First-principles data

an extra La atom in amorphous SiO2 of ordinary density, built by bond switching, charge +2, mean over cells' lowest sites
functional: r2SCAN
remark: the glass is a bond-switching model
Bader charge of La: 2.02 e
net spin moment: 1 μB